DFT results

## Pd2AuTe6 in P-31m, ordered P-31m structure with 33% unlike-atom pairs
HISS results
remark: doubtful: it includes the strain energy of another functional's geometry
energy per atom referenced to the P-31m-ordered phase with 67% unlike pairs: 7.536 meV per atom

## Mn2GeBr6 in P-31c
MACE-MPA-0 (machine-learned potential) results
remark: doubtful: it includes the strain energy of another functional's geometry
energy per atom referenced to the P-31m-ordered phase with 67% unlike pairs: 1.558 meV per atom

## Li2WF6 in P-31m, ordered P-31m structure with 33% unlike-atom pairs
OFR2 results
remark: doubtful: it includes the strain energy of another functional's geometry
energy per atom referenced to the P-31m-ordered phase with 67% unlike pairs: 476.7 meV per atom